The 24 Zn atoms in a-InGaZnO4 (undefected host, quenched structure no. 1) was studied in r2SCAN with semicore states (remark: such values missed their lab check; a learned potential made the glass), where its mean size of the quadrupole coupling C_Q of ⁶⁷Zn (over all) equals 23.1 MHz, its mean size of the quadrupole coupling C_Q of ⁶⁷Zn (over the 17 bonded to 4 O) equals 22.6 MHz and its mean size of the quadrupole coupling C_Q of ⁶⁷Zn (over the 6 bonded to 5 O) equals 19.3 MHz.